Crystal & Symmetry & System & Method & Remark & ⁹¹Zr hyperfine interaction tensor eigenvalue closest to zero [MHz] & Zirconium-91 principal hyperfine coupling (intermediate in magnitude) [MHz] & A(⁹¹Zr) principal value (largest in magnitude) [MHz] \\
\hline
ordered Hf0.5Zr0.5O2 & Pc, #7 & pair made of a tungsten-on-hafnium substitution and the oxygen vacancy, polar orthorhombic phase, Hf and Zr in alternate (001) planes, charge 0, spin 1, on the O site with 2 Hf and 2 Zr at a mean 2.19 Å, about C1 symmetry, nucleus: Zr with 6 O at 2.04 to 2.36 Å, 3.3 Å from the atom with the most spin & HSE & hardly checked against measurements for such a metal; the isotropic part is numerically unsure by about 3 MHz; the isotropic part lacks core polarization & 5.80 & 6.11 & 8.60 \\
monoclinic zirconium(IV) oxide & - & pair made of a germanium-on-zirconium substitution and a magnesium-on-zirconium substitution, charge -1, spin 1/2, about C1 symmetry, nucleus: Zr with 7 O at 2.04 to 2.29 Å, 6.69 Å from the atom with the most spin & HSE & this charge is never the stable one; the isotropic part is numerically unsure by about 3 MHz; the isotropic part lacks core polarization & -0.84 & -0.85 & -1.52 \\
zircon (ZrSiO4) & - & pair made of an aluminum-on-silicon substitution and an aluminum-on-silicon substitution, charge -1, spin 1/2, about Cs symmetry, nucleus: Zr with 8 O at 2.08 to 2.32 Å, 2.22 Å from the atom with the most spin & HSE & this charge is never the stable one; the isotropic part is numerically unsure by about 3 MHz; the isotropic part lacks core polarization & 8.65 & 9.05 & 10.5 \\